First-principles data

Within HSE06, the (100) surface of SrPt2CuGa (space group I-4m2) (8.3 Å film) is found to have a work function of 3.5 eV.
Within TM, Ti3Ir2NiAl3 (space group P-62m) is found to have a density of states within about 0.4 eV of the Fermi level of 0.446 states/eV per atom.
a (11-20)-oriented Co3Ni2Pd surface (space group P3m1, no. 156) (slab thickness = 3.8 Å) was studied in SOGGA (remark: doubtful: it includes the strain energy of another functional's geometry), where its surface energy equals 2.6 J/m².
Neutral Y on the Lu site (Y_Lu) in La2LuO6Y (space group P21/c, no. 14) (40 atoms per supercell) was studied in DD-RSH-CAM, where its computed widest gap near the Fermi level equals 7.752 eV and its computed gap between filled and empty levels equals 7.752 eV.
A neutral interstitial Ar atom (Ar_i) in AgCsF6Zr (space group P312, no. 149) (27-site supercell, all Δμ = 0 relative to the elemental phases) was studied in MS-B86bl (remark: doubtful: it includes the strain energy of another functional's geometry), where its defect formation energy equals 0.8 eV.
Within HSE06, a neutral vacant Zr site (Vac_Zr) (next to 5 Ge, 6 Pd and 4 Zr) in GePdZr (space group P21/m, no. 11) (36 atoms per supercell) (remark: doubtful: the average over energy may be far from the value at the Fermi level itself, and can even change the other way) is found to have a density of states within about 0.4 eV of the Fermi level of 0.263 states/eV per atom.
A (11-20) film of CoCu2Al (about 8 Å thick) was studied in HSE06 (remark: doubtful), where its work function equals 4.4 eV.
Within HSE06, a (100)-oriented film of Au4InPd (thickness: approx. 9 Å, indexing: ordered cell, substitution: Ag for outermost Au) (remark: doubtful) is found to have a density of states within about 0.2 eV of the Fermi level of 0.384 states/eV per atom.